With optB88-vdW//rev-vdW-DF2, we obtain for the reaction SiH3Cl* → SiH3* + Cl* on Si-terminated tetragonal WSi2(112) precovered with 9.6 CO per nm² (1.24 nm² cell) (remark: the same calculation in rev-vdW-DF2 missed its lab check on clean surfaces' barriers; the layer has a lower arrangement that the search missed; the surface itself rearranges; counts from the reactant's rearranged layer; the top may be too high, as its layer is in a higher form than the reactant's; the search may have missed a lower arrangement of the layer; may include a further rebuilding of the surface; the layer is metastable; it binds differently on the clean surface) a ΔETS relative to the clean surface (gas-phase reference for both) of 1.09 eV.

With rev-vdW-DF2, we obtain for the step CH3CH(CH3)OH* → CH3CH(CH2)OH* + H* on TMM-precovered Ru(0001) (2.9 TMM/nm²) (1.02 nm² cell, tmm: trimethylenemethane) (remark: this method missed its lab check on clean surfaces' barriers; it binds differently on the clean surface) a ΔETS relative to the clean surface (gas-phase reference for both) of 1.23 eV.

Calculations on the conversion of surface-bound H2O2 to surface-bound OOH and one H adatom on Rh(111) with acac preadsorbed at an areal density of 1.9 nm⁻² (1.57 nm² cell, acac: acetylacetonate) with RPBE//rev-vdW-DF2 (remark: only an estimate, as no saddle converged; a reactant or product has no intact minimum; the clean surface's value is doubtful; the clean surface's cell may differ in width; further bonds break past the saddle) yield a ΔETS relative to the clean surface (gas-phase reference for both) of 0.01 eV.

With r2SCAN+rVV10//rev-vdW-DF2, we obtain for the reaction Mo(CH2CHCH2)Cp(CO)2* → Mo(CH2CHCH2)(CO)2* + (Cp)* on Mo(321) precovered with 1.8 (Cp) per nm² (1.67 nm² cell) (remark: the same calculation in rev-vdW-DF2 missed its lab check on clean surfaces' barriers; the barrier may be far too high, as the path may not begin at the reactant's lowest pose; a lower path, on which other bonds change too, may exist; the clean surface was searched harder than the layer; only an estimate, as no saddle converged) a ΔETS relative to the clean surface (gas-phase reference for both) of 5.11 eV.

With r2SCAN+rVV10//rev-vdW-DF2, we obtain for the decomposition of SiH2Cl2* to SiH2Cl* + Cl* over silicon-terminated Mo3Si(110) with preadsorbed bromine (7.4 atoms/nm²) (1.35 nm² cell) (remark: the same calculation in rev-vdW-DF2 missed its lab check on clean surfaces' barriers; it binds differently on the clean surface) a ΔETS relative to the clean surface (gas-phase reference for both) of 3.37 eV.

Calculations on SiH2I2* → SiH2I* + I* on Co/Si-terminated CoSi(100) with 1.3 iPr-amd per nm² (1.56 nm² cell, iPr-amd: N,N'-diisopropylacetamidinate) with r2SCAN+rVV10//rev-vdW-DF2 (remark: the same calculation in rev-vdW-DF2 missed its lab check on clean surfaces' barriers; the slab's lower magnetic state isn't used; the clean surface's cell may differ in width) yield a ΔETS relative to the clean surface (gas-phase reference for both) of 0.93 eV.

Calculations on the Si3H8* → SiH3SiHSiH3* + H* step on CsCl-type RuSi(110) with Ru/Si termination and a tmm precoverage of 2.1 nm⁻² (0.97 nm² cell, tmm: trimethylenemethane) with rev-vdW-DF2 (remark: this method missed its lab check on clean surfaces' barriers; the barrier may be far too high, as the path may not begin at the reactant's lowest pose; the clean surface was searched harder than the layer) yield a ΔETS relative to the clean surface (gas-phase reference for both) of 0.90 eV.

Calculations on Si3H8* dissociation to SiH3SiH2* and SiH3* on the Si-terminated NbSi2(10-12) surface at a precoverage of 9.1 Cl nm⁻² (1.53 nm² cell) with rev-vdW-DF2 (remark: this method missed its lab check on clean surfaces' barriers; the layer has a lower arrangement that the search missed; the surface itself rearranges; the layer rearranges into a higher form than its reference, and a lower one may exist; the search may have missed a lower arrangement of the layer; may include a further rebuilding of the surface; getting through the layer probably has a higher barrier; only an estimate, as no saddle converged; it binds differently on the clean surface; the clean surface's value is doubtful) yield a ΔETS relative to the clean surface (gas-phase reference for both) of 2.56 eV.

With RPBE//rev-vdW-DF2, we obtain for the reaction Ni(iPr-amd)2* → Ni(iPr-amd)* + iPr-amd* on Ni/Si-terminated NiSi(111) precovered with 3.9 Cl per nm² (1.54 nm² cell, iPr-amd: N,N'-diisopropylacetamidinate) (remark: the saddle has no imaginary mode on a rigid slab; the layer rearranges into a higher form than its reference, and a lower one may exist; the search may have missed a lower arrangement of the layer; the clean surface was searched harder than the layer; it binds differently on the clean surface; the clean surface's value is doubtful) a ΔETS relative to the clean surface (gas-phase reference for both) of 2.21 eV.

With optB88-vdW//rev-vdW-DF2, we obtain for the reaction Ir(EtCp)(chd)* + O* → Ir(EtCp)* + cyclo[CH(O)CHCH2CH2CHCH]* on Ir(111) precovered with 7.4 O per nm² (1.61 nm² cell, chd: 1,3-cyclohexadiene) (remark: the same calculation in rev-vdW-DF2 missed its lab check on clean surfaces' barriers; the clean surface's value is doubtful; DFT didn't follow the whole path; it binds differently on the clean surface; the clean surface's cell may differ in width) a ΔETS relative to the clean surface (gas-phase reference for both) of 0.76 eV.

Calculations on the reaction Cu(hfac)(vtms)* → Cu(CF3C(O)CC(CF3)O)(vtms)* + H* on Al-terminated θ-CuAl2(001) precovered with 5.5 C2H5 per nm² (1.83 nm² cell, hfac: hexafluoroacetylacetonate, vtms: vinyltrimethylsilane, SiC5H12) with RPBE//rev-vdW-DF2 (remark: the surface itself rearranges; the layer rearranges into a higher form than its reference, and a lower one may exist; it binds differently on the clean surface) yield a ΔETS relative to the clean surface (gas-phase reference for both) of 5.69 eV.

Calculations on the reaction CoH(PF3)4* + H* -> Co(PF3)4* + H2* on silicon-terminated CoSi2(111) precovered with 8.1 H/nm² (1.49 nm² cell) with rev-vdW-DF2 (remark: this method missed its lab check on clean surfaces' barriers; the layer has a lower arrangement that the search missed; the clean surface's cell may differ in width; the clean surface's value is doubtful; further bonds break past the saddle) yield a ΔETS relative to the clean surface (gas-phase reference for both) of -0.61 eV.

Calculations on the surface step H2* + Cl* → HCl* + H* on the mixed Al/Co-terminated CoAl(110) surface carrying 7.7 preadsorbed Cl per nm² (0.91 nm² cell) with optB88-vdW//rev-vdW-DF2 (remark: the same calculation in rev-vdW-DF2 missed its lab check on clean surfaces' barriers; DFT didn't follow the whole path; the clean surface's value is doubtful; it binds differently on the clean surface) yield a ΔETS relative to the clean surface (gas-phase reference for both) of -0.01 eV.

Calculations on the reaction Ti(N(CH3)2)3(Cp)* → Ti(CH3NCH2)(N(CH3)2)2(Cp)* + H* on Si-terminated C54-TiSi2(111) precovered with 2.8 (Cp) per nm² (1.82 nm² cell) with r2SCAN+rVV10//rev-vdW-DF2 (remark: the same calculation in rev-vdW-DF2 missed its lab check on clean surfaces' barriers; it binds differently on the clean surface) yield a ΔETS relative to the clean surface (gas-phase reference for both) of 0.58 eV.

With optB88-vdW//rev-vdW-DF2, we obtain for the reaction Ru(EtCp)2* → Ru(cyclo[C(CHCH3)CHCHCHCH])(EtCp)* + H* on Al-terminated RuAl(100) precovered with 6.2 CH3 per nm² (1.61 nm² cell) (remark: the same calculation in rev-vdW-DF2 missed its lab check on clean surfaces' barriers; it binds differently on the clean surface) a ΔETS relative to the clean surface (gas-phase reference for both) of 0.26 eV.

With optB88-vdW//rev-vdW-DF2, we obtain for the reaction Ni(CH2CHCH2)(Cp)* → Ni(CH2CHCH2)* + (Cp)* on Ni-terminated δ-Ni2Si(100) (axes b < a < c) precovered with 1.9 CH2CHCH2 per nm² (1.05 nm² cell) (remark: the same calculation in rev-vdW-DF2 missed its lab check on clean surfaces' barriers; the layer rearranges into a higher form than its reference, and a lower one may exist; it binds differently on the clean surface) a ΔETS relative to the clean surface (gas-phase reference for both) of 1.04 eV.

With RPBE//rev-vdW-DF2, we obtain for the reaction SiH3CH3* → SiH2CH3* + H* on Si-terminated MnP-type RhSi(011) (axes b < a < c) precovered with 4.4 PF3 per nm² (1.58 nm² cell) (remark: it binds differently on the clean surface) a ΔETS relative to the clean surface (gas-phase reference for both) of 0.72 eV.

Calculations on the reaction AlH3(N(CH3)3)* → AlH2(N(CH3)3)* + H* on Al/Ni-terminated NiAl(110) precovered with 3.7 (Cp) per nm² (1.64 nm² cell) with RPBE//rev-vdW-DF2 (remark: the layer rearranges into a higher form than its reference, and a lower one may exist; the clean surface's cell may differ in width) yield a ΔETS relative to the clean surface (gas-phase reference for both) of 1.19 eV.

Calculations on AlCl3* dissociation to AlCl2* and Cl* on the Al/Sc-terminated Al3Sc(111) surface at a preadsorbed N(CH3)2 coverage of 4.3 nm⁻² (1.16 nm² cell) with optB88-vdW//rev-vdW-DF2 (remark: the same calculation in rev-vdW-DF2 missed its lab check on clean surfaces' barriers; the saddle has no imaginary mode on a rigid slab; the surface itself rearranges; it binds differently on the clean surface) yield a ΔETS relative to the clean surface (gas-phase reference for both) of 0.64 eV.

With optB88-vdW//rev-vdW-DF2, we obtain for the surface step HCl_ads → Cl_ads + H_ads on Al3Ta(110) (Al-terminated) with 9.3 C per nm² preadsorbed (1.4 nm² cell) (remark: the same calculation in rev-vdW-DF2 missed its lab check on clean surfaces' barriers; the layer has a lower arrangement that the search missed; the barrier may be far too high, as the path may not begin at the reactant's lowest pose; the surface itself rearranges; the layer rearranges into a higher form than its reference, and a lower one may exist; the search may have missed a lower arrangement of the layer; may include a further rebuilding of the surface) a ΔETS relative to the clean surface (gas-phase reference for both) of 0.18 eV.

Calculations on the reaction Rh(PF3)* → Rh* + PF3* on Al/Rh-terminated RhAl(110) precovered with 7.9 P per nm² (1.01 nm² cell) with rev-vdW-DF2 (remark: this method missed its lab check on clean surfaces' barriers; the layer has a lower arrangement that the search missed; the surface itself rearranges; counts from the reactant's rearranged layer; the top may be too high, as its layer is in a higher form than the reactant's; the search may have missed a lower arrangement of the layer; the barrier may be too low, as DFT didn't follow the whole path; it binds differently on the clean surface) yield a ΔETS relative to the clean surface (gas-phase reference for both) of -0.49 eV.

Calculations on AlH(CH3)2* → AlH(CH3)* + CH3* on the Al/Ir-terminated IrAl(110) surface with 3.9 preadsorbed Al atoms/nm² (1.02 nm² cell) with RPBE//rev-vdW-DF2 (remark: the clean surface was searched harder than the layer; the saddle is mainly another motion than the bond's breaking) yield a ΔETS relative to the clean surface (gas-phase reference for both) of 0.96 eV.

With r2SCAN+rVV10//rev-vdW-DF2, we obtain for the reaction Mo((CH3)3CN)2(N(CH3)2)2* → Mo((CH3)3CN)(N(CH3)2)2* + (CH3)3CN* on Si-terminated tetragonal MoSi2(112) precovered with 19.4 Mo per nm² (1.65 nm² cell) (remark: the same calculation in rev-vdW-DF2 missed its lab check on clean surfaces' barriers; the clean surface was searched harder than the layer; only an estimate, as no saddle converged; the clean surface's value is doubtful) a ΔETS relative to the clean surface (gas-phase reference for both) of -4.97 eV.

With optB88-vdW//rev-vdW-DF2, we obtain for Si2Cl6* dissociation to 2 SiCl3* on the Si termination of NiSi2(111), precovered with 15.6 Si per nm² (1.15 nm² cell) (remark: the same calculation in rev-vdW-DF2 missed its lab check on clean surfaces' barriers; a lower path, on which other bonds change too, may exist; only an estimate, as no saddle converged; the clean surface's value is doubtful; further bonds break past the saddle; it binds differently on the clean surface) a ΔETS relative to the clean surface (gas-phase reference for both) of 1.13 eV.